Computed values

Calculations on the reaction AlHMe2 → AlMe2* + H* (AlHMe2 = hydridodimethylaluminium) at a full inhibitor layer of butanethiol (bound by BuSH → C4H9S* + ½ H2; 6.1 per nm²) on clean Cu(111) surface (surface cell area 1.48 nm²) with optB88-vdW//r²SCAN+rVV10 (remark: not checked against measurements) yield a reaction energy (from the separated reactants to the adsorbed products) of 0.76 eV. With r²SCAN+rVV10, we obtain for bis(ethylcyclopentadienyl)ruthenium adsorbed on a full inhibitor layer of butylphosphonic acid (bound by BuPO3H2 + OH* → PC4H10O3* + H2O; 3.4 per nm²) on native oxide of molybdenum, modeled as amorphous MoO3 with 4.1 OH per nm² (surface cell area 1.46 nm²) (remark: not checked against measurements; one patch of a glass that a learned potential made) a molecular adsorption energy (negative if bound) of -0.77 eV. With transition-state theory on rev-vdW-DF2//r²SCAN+rVV10, we obtain for the reaction Mo(PhEt)2 → C16H19Mo* + H* (by C-H scission; Mo(PhEt)2 = bis(ethylbenzene)molybdenum) on amorphous WO3 with 4.1 OH per nm² (a model of tungsten's native oxide) (1.46 nm² cell, gas at 10 Pa) (remark: this method missed its lab check on sticking probabilities; a lower path may exist; an electron probably moves on adsorption; an upper limit; one patch of a glass that a learned potential made; the adsorbed molecule is an ion; with estimated vibrations) a log10 of the rate constant of the reaction from the adsorbed state in s⁻¹ (250 °C) of -21.2. With RPBE//r²SCAN+rVV10, we obtain for MoO2Cl2 adsorbed on θ-TaN(0001) with 1 ML NH on the next-layer N sites (surface cell area 0.89 nm²) (remark: not checked against measurements; crowded by its periodic images; its electronic state is in doubt; the adsorbed molecule is an ion) a molecular adsorption energy (negative if bound) of -0.06 eV. With transition-state theory on rev-vdW-DF2//r²SCAN+rVV10, we obtain for the reaction MoCp2H2 → C10H11Mo* + H* (by C-H scission; MoCp2H2 = bis(cyclopentadienyl)dihydridomolybdenum) at a full inhibitor layer of butanethiol (bound by BuSH → C4H9S* + ½ H2; 6.1 per nm²) on clean W(110) surface (10 Pa gas pressure, 1.48 nm² cell) (remark: not checked against measurements; from a constrained structure, not a true saddle; the final products' energy is unknown; with estimated vibrations) a log10 of the net rate per site in s⁻¹, ignoring competing reactions (150 °C) of -70.4, a log10 of the net rate per site in s⁻¹, ignoring competing reactions (250 °C) of -57.1 and a log10 of the net rate per site in s⁻¹, ignoring competing reactions (350 °C) of -48.1. With transition-state theory on rev-vdW-DF2//r²SCAN+rVV10, we obtain for the reaction [C2H4S2]H* + Hf(NMe2)4 → [C2H4S2]Hf(NMe2)3* + HNMe2 (Hf(NMe2)4 = tetrakis(dimethylamido)hafnium) at a full inhibitor layer of 1,2-ethanedithiol (bound by ethanedithiol + NH2* → C2H5S2* + NH3; 3.4 per nm²), less one molecule per cell, on amorphous Si3N4 surface with 4.3 NH2 nm⁻² and 4.3 NH nm⁻² (10 Pa gas pressure, 1.16 nm² cell) (remark: not checked against measurements; its edge-sharing tetrahedra may be unusually reactive; one patch of a glass that a learned potential made; the reference layer relaxed to a lower form; the slab has a lower form; with estimated vibrations) a log10 of the net rate per site in s⁻¹, ignoring competing reactions (150 °C) of 2.8, a log10 of the net rate per site in s⁻¹, ignoring competing reactions (250 °C) of 1.6 and a log10 of the net rate per site in s⁻¹, ignoring competing reactions (350 °C) of 0.8. With HSE06-D3(BJ)//r²SCAN+rVV10, we obtain for the reaction O-H* + InMe3 → O-InMe2* + CH4 (InMe3 = trimethylindium) at a full inhibitor layer of (dimethylamino)trimethylsilane (bound by SiMe3(NMe2) + H* → SiC3H9* + C2H7N; 2.7 per nm²) on a-Al2O3 with an OH site density of 7.2 sites/nm² (surface cell area 1.11 nm²) (remark: not checked against measurements; one patch of a glass that a learned potential made; the slab has a lower form) a reaction energy (from the separated reactants to the adsorbed products) of -2.08 eV. Calculations on the reaction Ru(chd)(CO)3 → Ru(chd)(CO)2* + CO* (Ru(chd)(CO)3 = tricarbonyl(1,3-cyclohexadiene)ruthenium) at a full inhibitor layer of aniline (bound by aniline → C6H6N* + ½ H2; 4.5 per nm²) on clean TiN(100) (10 Pa gas pressure, 1.78 nm² cell) with transition-state theory on rev-vdW-DF2//r²SCAN+rVV10 (remark: not checked against measurements; from a constrained structure, not a true saddle; with estimated vibrations) yield a Arrhenius activation energy of the reaction from the adsorbed state (250 °C) of 4.75 eV, a log10 of the rate constant of the reaction from the adsorbed state in s⁻¹ (250 °C) of -34.4 and a log10 of the reaction probability per collision (250 °C) of -49.4. With rev-vdW-DF2//r²SCAN+rVV10, we obtain for the reaction Ru(tmm)(CO)3 → C7H5O3Ru* + H* (by C-H scission; Ru(tmm)(CO)3 = tricarbonyl(trimethylenemethane)ruthenium) at a full inhibitor layer of hexafluoroacetylacetone (enol) (bound by Hhfac → C5HO2F6* + ½ H2; 2.5 per nm²) on clean Ru(0001) surface (surface cell area 1.57 nm²) (remark: not checked against measurements; the inhibitors move aside, over an unknown barrier) a transition-state energy (relative to the separated reactants) of 1.20 eV, an activation barrier (from the adsorbed state) of 1.56 eV, a shift of the transition-state energy by the inhibitor (inhibited less uninhibited surface, each at its best site) of 4.23 eV and a reaction energy (from the separated reactants to the adsorbed products) of 0.65 eV. Calculations on the reaction O-H* + RuCpEt(CO)2 → O-RuEt(CO)2* + CpH (RuCpEt(CO)2 = dicarbonyl(cyclopentadienyl)(ethyl)ruthenium) at a full inhibitor layer of bis(dimethylamino)dimethylsilane (bound by SiMe2(NMe2)2 + H* → SiC4H12N* + C2H7N; 2.1 per nm²), less one molecule per cell, on a-SiO2 with an OH site density of 4.1 sites/nm² (10 Pa gas pressure, 1.45 nm² cell) with transition-state theory on HSE06-D3(BJ)//r²SCAN+rVV10 (remark: not checked against measurements; one patch of a glass that a learned potential made; the reference layer relaxed to a lower form; the slab has a lower form; with estimated vibrations) yield a log10 of the rate constant of the reaction from the adsorbed state in s⁻¹ (250 °C) of -8.9. With transition-state theory on ωB97M-V//r²SCAN+rVV10, we obtain for the reaction C3H3N2* + H* → imidazole at a full inhibitor layer of imidazole (bound by imidazole + OH* → C3H3N2* + H2O; 3.3 per nm²) on a-HfO2 with an OH site density of 6.7 sites/nm² (surface cell area 1.19 nm²) (remark: r2SCAN+rVV10 missed its lab check on layers' densities and losses; one patch of a glass that a learned potential made; other bonds change too; the loss may only thin the layer) a log10 of the net rate per site in s⁻¹, ignoring competing reactions (150 °C) of -6.0, a log10 of the net rate per site in s⁻¹, ignoring competing reactions (250 °C) of -1.4, a log10 of the net rate per site in s⁻¹, ignoring competing reactions (350 °C) of 1.7 and a log10 of the net rate per site in s⁻¹, ignoring competing reactions (450 °C) of 3.9. With rev-vdW-DF2//r²SCAN+rVV10, we obtain for the reaction HfCl4 → HfCl3* + Cl* at a full inhibitor layer of aniline (bound by aniline → C6H6N* + ½ H2; 3.9 per nm²), less one molecule per cell, on Mo(110) surface covered by half a monolayer of oxygen on triply coordinated sites in a (2×1) pattern (surface cell area 1.82 nm²) (remark: not checked against measurements; the top may be a constrained point on the way into the layer) a transition-state energy (relative to the separated reactants) of -0.03 eV. Calculations on the reaction Ru(tmm)(CO)3 → Ru(tmm)(CO)2* + CO (Ru(tmm)(CO)3 = tricarbonyl(trimethylenemethane)ruthenium) at a full inhibitor layer of 3-hexyne (bound by hexyne + H* → C6H11*; 2.8 per nm²), less one molecule per cell, on wurtzite CoO(0001) with 5.7 bridging OH per nm² (a model of cobalt's native oxide) (1.40 nm² cell) with rev-vdW-DF2//r²SCAN+rVV10 (remark: not checked against measurements; an unconfirmed saddle; this method nearly closes the oxide's gap) yield a transition-state energy (relative to the separated reactants) of 1.04 eV, an activation barrier (from the adsorbed state) of 1.52 eV and a shift of the transition-state energy by the inhibitor (inhibited less uninhibited surface, each at its best site) of 0.14 eV. With transition-state theory on HSE06-D3(BJ)//r²SCAN+rVV10, we obtain for the reaction N-H* + Mo(PhEt)2 → N-Mo(PhEt)(PhEt·H)* (Mo(PhEt)2 = bis(ethylbenzene)molybdenum) on amorphous Si2N2O with 1.7 NH2, 3.4 OH and 3.4 NH per nm² (1.18 nm² cell, gas at 10 Pa) (remark: r2SCAN+rVV10 missed its lab check on sticking probabilities; a lower path may exist; crowded by its periodic images; its edge-sharing tetrahedra may be unusually reactive; one patch of a glass that a learned potential made; the slab has a lower form; with estimated vibrations) a log10 of the rate constant of the reaction from the adsorbed state in s⁻¹ (250 °C) of -11.5. Calculations on the reaction RuH(PhEt)* + H2 → RuH(H2)* + PhEt on Si(100)-(2×1), with one H on each dimer atom, carrying the product of Ru(PhEt)(Et-chd) → Ru(PhEt)* + Et-chd (surface cell area 1.18 nm²) with optB88-vdW//r²SCAN+rVV10 (remark: not checked against measurements; the precursor's own reaction is doubtful) yield a reaction energy (from the separated reactants to the separated products) of 1.76 eV. With transition-state theory on optB88-vdW//r²SCAN+rVV10, we obtain for the reaction [C2H3O2]* + Ru(EtCp)2 → EtCp* + [C2H3O2]Ru(EtCp)* (Ru(EtCp)2 = bis(ethylcyclopentadienyl)ruthenium) at a full inhibitor layer of acetic acid (bound by AcOH + OH* → C2H3O2* + H2O; 3.8 per nm²), less one molecule per cell, on non-crystalline RuO2 skin on Ru(0001) carrying 3.8 OH groups per nm² (native oxide of ruthenium, modelled) (10 Pa gas pressure, 1.57 nm² cell) (remark: not checked against measurements; a product has no bond to the surface, and might desorb; from a constrained structure, not a true saddle; its electronic state is in doubt; one patch of a glass that a learned potential made; the product can fall back, so it assumes a further step that takes 1 s; the reference layer relaxed to a lower form; with estimated vibrations) a log10 of the net rate per site in s⁻¹, ignoring competing reactions (150 °C) of -30.1, a log10 of the net rate per site in s⁻¹, ignoring competing reactions (250 °C) of -27.1 and a log10 of the net rate per site in s⁻¹, ignoring competing reactions (350 °C) of -25.1. With transition-state theory on HSE06-D3(BJ)//r²SCAN+rVV10, we obtain for the reaction Ge-H* + MoF6 → Ge-MoF5* + HF on Ge(100)-(2×1):H with one H per dimer atom (10 Pa gas pressure, 1.28 nm² cell) (remark: r2SCAN+rVV10 missed its lab check on sticking probabilities; an electron probably moves on adsorption; its electronic state is in doubt; the path was followed in a higher electronic state; with estimated vibrations) a log10 of the rate constant of the reaction from the adsorbed state in s⁻¹ (250 °C) of -3.3. With r²SCAN+rVV10, we obtain for tetrakis(dimethylamido)hafnium adsorbed on a full inhibitor layer of butanethiol (bound by BuSH → C4H9S* + H*; 4.4 per nm²), less one molecule per cell, on unpassivated (010)-oriented NiSi (Pnma axes, with b the smallest lattice constant) (surface cell area 1.13 nm²) (remark: not checked against measurements; crowded by its periodic images; the reference layer relaxed to a lower form; the slab has a lower form) a molecular adsorption energy (negative if bound) of -0.65 eV.